First-principles data

[rev-vdW-DF2] clean (001) surface of monoclinic WO₃, ordered monolayer of the thiol C6H6S (R-SH → RS* + H*, R = phenyl, H* on a surface anion), 3.69 molecules per square nanometre, with 2 in the computational cell (remark: not checked against measurements; protons moved, so the layer isn't quite the equation's product): reaction energy per molecule relative to the uncoated surface and gas-phase molecules (negative = favorable) = -1.11 eV, energy change per unit area on reaction of the gas with the uncoated surface (negative if energy is released) = -4.1 eV/nm²
[LAK + Boltzmann transport with a constant relaxation time] hexagonal Nb₅Si₃B [P6₃/mcm], at the r2SCAN equilibrium geometry (remark: the same calculation in r2SCAN missed its lab check on Hall coefficients for a constant mean free path; the mean Hall coefficient's sign depends on the scattering that is assumed): weak-field ordinary Hall coefficient at 295 K with the magnetic field along the a axis = -5.42 ×10⁻¹⁰ m³/C, ordinary part of the weak-field Hall coefficient at 295 K for H//c (RH < 0 if electron-like) = 1.67 ×10⁻¹⁰ m³/C, ordinary ⟨RH⟩ (295 K, B → 0, orientation average) = -3.06 ×10⁻¹⁰ m³/C
[RPBE] the Σ59 (7-13)[11-2] symmetric tilt grain boundary in bcc W (remark: not checked against measurements): ideal work of separation = 4.35 J/m2
[r²SCAN+rVV10 + spin-orbit coupling] substitutional defect Sn_O in an unsupported SnO sheet one monolayer thick (remark: such values missed their lab check): (1−/2−) charge transition level above the VBM = 2.68 eV, (1−/2−) charge transition level below the CBM = 0.73 eV, ε(-1/-2) − E_vac = -3.18 eV
[transition-state theory on r²SCAN+rVV10] a-Al₂O₃ (7.2 OH/nm²), reaction O-[C3H9Si]* + Ru(EtCp)2 → O-Ru(EtCp)* + [C3H9Si]EtCp (Ru(EtCp)2 = bis(ethylcyclopentadienyl)ruthenium) at a full inhibitor layer of (dimethylamino)trimethylsilane (bound by SiMe3(NMe2) + H* → SiC3H9* + C2H7N; 2.7 per nm²), less one molecule per cell,, 10 Pa gas pressure, 1.11 nm² cell (remark: not checked against measurements; one patch of a glass that a learned potential made; the slab has a lower form; with estimated vibrations): common logarithm of the net per-site reaction rate in s⁻¹ at 150 °C, competition from other reactions ignored = -38.9, common logarithm of the net per-site reaction rate in s⁻¹ at 250 °C, competition from other reactions ignored = -30.8, common logarithm of the net per-site reaction rate in s⁻¹ at 350 °C, competition from other reactions ignored = -25.5
[r²SCAN ΔSCF on r²SCAN+rVV10 geometries] clean Mo(110) surface, surface Mo atom (bonded to 10 Mo, and to O of the adsorbate; 0.2 Å above the adsorbate-free surface's top heavy atom; one of 3 alike) beside intact adsorbed Hf(OMe)4, surface coverage 0.89 nm⁻² (remark: its lab check passed, but had no case like this): BE(Mo 3d5/2) relative to the Fermi edge with single-line experimental calibration = 227.99 eV, Mo 3d5/2 CLS relative to the substrate component = 0.09 eV, Mo 3d5/2 CLS in the initial-state approximation, relative to the substrate peak = 0.25 eV, final-state contribution to the Mo 3d5/2 core-level shift relative to the substrate peak = -0.16 eV
[LAK on r²SCAN geometries] In-Zn-O in the amorphous phase (In:Zn at. ratio 1:3), Zn atom (bonded to 4 O; 3.65 Å from the defect) at an O vacancy (charge +2; the missing O was bonded to 3 In and 1 Zn; nearest metals Zn at 1.7 Å, In at 2.6 Å, In at 2.7 Å, In at 2.8 Å and Zn at 3.2 Å) (remark: such values missed their lab check; a learned potential made the glass; includes a lasting rearrangement of the glass; the sign means little, as η is near 1): nuclear quadrupole coupling constant C_Q of ⁶⁷Zn = 15.6 MHz
[LAK ΔSCF on r²SCAN geometries] a-InGaZnO₄ (low density, 5.24 g/cc), Ga atom (neighbours O at 1.92, 1.93, 2.03 and 2.15 Å; H at 1.59 Å; nearest metal Zn at 2.95 Å; 1.59 Å from the defect) at an O vacancy holding two H (charge 0; as two H on metals; the missing O was bonded to 2 Ga and 1 Zn; nearest metals Ga at 1.9 Å, Zn at 2.1 Å, Ga at 2.2 Å, In at 3.4 Å and Ga at 3.7 Å) (remark: not checked against measurements; a learned potential made the glass): Ga 2p XPS binding energy shift vs. the mean over Ga atoms in the defect-free film = 0.35 eV